ordered Cs<sub>0.5</sub>Rb<sub>0.5</sub>Na<sub>2</sub>As in Pmm2 / GGA-PBEsol / mass per unit volume 2.955 g/cm³ / average nearest-neighbour interatomic distance 3.179 Å / cell length a 5.074 Å / lattice parameter b 6.872 Å / lattice parameter c 7.417 Å / average Na-site bond length (6 nearest neighbors) 3.027 Å
ordered Hf<sub>0.5</sub>Zr<sub>0.5</sub>N in R-3m / r²SCAN / mass per unit volume 10.48 g/cm³ / average nearest-neighbour interatomic distance 2.256 Å / cell length a 3.212 Å / lattice parameter c 15.83 Å / shortest interatomic distance involving Zr 2.318 Å
AlGeMn<sub>6</sub> in P-6m2 / r²SCAN (remark: not the ground state) / mass per unit volume 6.301 g/cm³ / average nearest-neighbour interatomic distance 2.692 Å / cell length a 5.455 Å / lattice parameter c 4.390 Å / average Al-site bond length (12 nearest neighbors) 2.710 Å
BaLiSi in P6<sub>3</sub>/mmc / GGA-PBEsol / mass per unit volume 3.482 g/cm³ / average nearest-neighbour interatomic distance 2.970 Å / cell length a 4.720 Å / average Li-site bond length (3 nearest neighbors) 2.725 Å
C<sub>2</sub>FeGaMn<sub>6</sub> in Fm-3m / GGA-PBEsol (remark: doubtful) / mass per unit volume 7.334 g/cm³ / average nearest-neighbour interatomic distance 2.050 Å / cell length a 7.571 Å
BiO<sub>3</sub>Ti in R-3c / r²SCAN / mass per unit volume 8.369 g/cm³ / average nearest-neighbour interatomic distance 2.097 Å / cell length a 5.737 Å / lattice parameter c 12.73 Å / average Ti-site bond length (6 nearest neighbors) 2.024 Å
Hf<sub>3</sub>MoSe<sub>6</sub> in R-3 / r²SCAN / mass per unit volume 8.303 g/cm³ / average nearest-neighbour interatomic distance 2.642 Å / cell length a 6.457 Å / lattice parameter c 18.37 Å / mean first-shell distance at the Hf site 2.720 Å
RhV<sub>5</sub>Zn<sub>2</sub> in P-4m2 / r²SCAN / mass per unit volume 7.649 g/cm³ / average nearest-neighbour interatomic distance 2.422 Å / cell length a 4.696 Å / lattice parameter c 4.808 Å / average Zn-site bond length (12 nearest neighbors) 2.646 Å